Calculated properties

rev-vdW-DF2 run on AlH2(N(CH3)2) adsorbed on Al-terminated D023-ZrAl3(110) (remark: this method missed its lab check) finished: adsorption energy (negative if bound) = -2.51 eV, formation energy (against Al(s), CH4(g), NH3(g) and H2(g)) = -0.14 eV
TASK on r2SCAN geometries run on GaAlAs2 (P-4m2) doped with silicon to 6.8×10²⁰ cm⁻³ (3.12% of the arsenic sites), ordered alloy, periodic array of neutral dopants, at the undoped r2SCAN lattice, no spin-orbit coupling (remark: not checked against measurements) finished: shift of the valence band edge on doping (aligned at the host's cores) = 0.136 eV, spectral weight kept by the valence band edge = 93 %, share of the valence band edge on Si = 5.6 %, shift of the conduction band edge on doping (aligned at the host's cores) = 0.063 eV, spectral weight kept by the conduction band edge = 98 %, share of the conduction band edge on Si = 0.4 %
rev-vdW-DF2 on r2SCAN+rVV10 geometries run on organosilicate glass (SiCOH) with one methyl group to three Si (modelled as Si30C10O55H30), reaction Si-CH3 + H2S → Si-SH + CH4 of one molecule with one Si-CH3 bond, at one 1.84 Å bond picked for a low product, with the attacked Si bonded to 3 O and 1 C, and the leaving C to 3 H and 1 Si at angles of 110°, 111° and 112° to the bond (remark: the same calculation in r2SCAN+rVV10 missed its lab check on reaction energies; the glass is a bond-switching model) finished: reaction energy (from the free gas and the empty glass, with the by-product removed to the gas, negative if favourable) = -0.64 eV
B3LYP-D4/C-PCM with 12 explicit outer waters run on [Zn(C6H6NO6)(H2O)2]⁻ anion in water, octahedral, singlet, ligand bound by 1 amine N and 3 carboxyl O; ligand, in any protonation state: nitrilotriacetate finished: mean bond length from Zn to the ligand's carboxyl O = 2.110 Å, mean bond length from Zn to the ligand's amine N = 2.238 Å, mean bond length from Zn to water = 2.119 Å, number of hydrogen bonds donated to the outer waters = 4, number of hydrogen bonds accepted from the outer waters = 9
HSE06 on r2SCAN geometries run on amorphous In-Ga-O with In:Ga = 2:1, Ga atom (bonded to 5 O; 2.37 Å from the defect) at interstitial H (charge +1; as a hydroxyl; nearest metals Ga at 2.4 Å, In at 2.6 Å, Ga at 2.7 Å, In at 2.7 Å and Ga at 2.8 Å) (remark: such values missed their lab check; a learned potential made the glass) finished: quadrupole coupling C_Q of ⁷¹Ga = -30.0 MHz
r2SCAN+rVV10 run on dimethylamine on a pristine IrO2(110) surface, coverage 0.83 per nm², intact (remark: the thin slab distorts) finished: shortest bond from adsorbate N to surface Ir = 2.10 Å, shortest hydrogen bond (N-H···O, from the adsorbate's H to the acceptor) = 1.95 Å, largest change in C-N bond length on adsorption = 0.027 Å, largest change in N-H bond length on adsorption = 0.022 Å, largest change in C-H bond length on adsorption = -0.011 Å
DFT-LDA run on wurtzite Al0.75Sc0.25N with Hf on 6.25% of the cation sites and compensating vacancies on 2.08% of the cation sites, (0001) film at -3% biaxial strain, one quasi-random Al32Sc12Hf3N48 cell, lowest unconstrained path found for polarization reversal in 48 formula units (remark: not checked against measurements) finished: switching barrier = 80.6 meV per formula unit
r2SCAN+rVV10 run on amorphous-phase SnO2, reaction Sn-O + CH3OH → Sn-OCH3 + H-O of one molecule with one Sn-O bond, at one 2.13 Å bond picked as typical, with the attacked Sn bonded to 6 O, and the leaving O to 3 Sn at angles of 99° and 105° to the bond (remark: this method missed its lab check on reaction energies; a learned potential made the glass; other bonds change too; the search is unsure in glasses with a metal; the molecule falls apart with no barrier; the attacked bond doesn't fully break; includes a lasting rearrangement of the glass) finished: free energy of reaction (each gas at 1 bar, 25 °C) = 2.47 eV, free energy of reaction (each gas at 1 bar, 400 °C) = 3.23 eV, free energy of reaction (each gas at 1 bar, 900 °C) = 4.20 eV
DD-PBE0 on HSE06 geometries run on alpha-quartz SiO2 in P3221, Ga on Si's site next to interstitial Cu, charge +1, spin 1/2, about C1 symmetry, nucleus: Ga with 4 O at 1.74 to 1.91 Å, part of the defect, 2.8 Å from the atom with the most spin finished: net spin on the atom (in its Voronoi cell) = -0.001 electrons
HSE06 hybrid DFT run on oxygen-vacancy–fluorine complex near the interface of o-HfO2(100) grown on a-SiO2, 0.7 Å into the orthorhombic HfO2 from interface 1 (remark: one site in one model; shallow levels aren't counted) finished: stable charge with the Fermi level at the VBM of orthorhombic HfO2 = 1 e, stable charge with the Fermi level at the CBM of orthorhombic HfO2 = -1 e
r2SCAN on HSE06 geometries run on m-ZrO2, complex of Zr-site Sc and an interstitial H atom, charge -1, spin 1/2, about C1 symmetry, nucleus: Zr with 7 O at 2.09 to 2.26 Å, 3.35 Å from the atom with the most spin (remark: this charge is never the stable one) finished: net spin on the atom (in its Voronoi cell) = 0.132 electrons
PBEsol on r2SCAN geometries run on Ag atom dissolved interstitially in amorphous Al3O3N, charge 0, mean over cells' lowest sites (remark: not checked against measurements; a learned potential made the glass) finished: solution energy (against bulk Ag) = 2.78 eV, solution energy (against a free Ag atom) = -0.31 eV
HSE06 hybrid DFT run on polar orthorhombic HfO2 in No. 29, complex of Hf-site Ti and Hf-site Zr, charge +1, spin 1/2, about C1 symmetry, nucleus: Hf with 7 O at 2.09 to 2.23 Å, 2.14 Å from the atom with the most spin (remark: hardly checked against measurements for such a metal; a lower, rearranged state exists; the electron may be partly the host's own; the isotropic part lacks core polarization) finished: principal ¹⁷⁷Hf hyperfine value (smallest in size) = -16.8 MHz, principal ¹⁷⁷Hf hyperfine value (middle in size) = -17.0 MHz, principal ¹⁷⁷Hf hyperfine value (largest in size) = -18.7 MHz
r2SCAN meta-GGA run on a-InGaZnO (In:Ga:Zn = 1:3:2), O atom (bonded to 3 Ga at 1.83 to 2.00 Å), defect-free, quenched sample 6 (remark: such values missed their lab check; a learned potential made the glass) finished: quadrupole coupling C_Q of ¹⁷O = 3.80 MHz, field-gradient asymmetry η = 0.83
ωB97M-V//r2SCAN+rVV10 with a CCSD(T) cluster correction run on Si0.5Ge0.5(100) with an Si-OH and an Ge-H end to every dimer, on alternate sides of the row, etch step (*GeH)(*Si)2Si(OH) + H2O(g) → (*GeH)(*Si)Si(OH)2 + *SiH (H2O breaking the Si-Si back bond), at a site where one Si atom starts bonded to O at 1.66, Si at 2.35, Si at 2.37, Ge at 2.47 Å, 1.22 nm² cell (remark: r2SCAN+rVV10 missed its lab check on barriers; one random arrangement of the alloy) finished: activation barrier (from the adsorbed state) = 1.80 eV, transition-state energy (relative to the separated reactants) = 1.20 eV, reverse barrier = 1.75 eV
PBEsol on r2SCAN geometries run on RhAl in No. 221, Rh-site Sn, rich limits set by the pure elements or spontaneous vacancies, ignoring other compounds (remark: not checked against measurements; may not be converged with the cell's size) finished: solution energy (Rh-rich, Sn from bulk Sn) = 4.79 eV, solution energy (Al-rich, Sn from bulk Sn) = 2.85 eV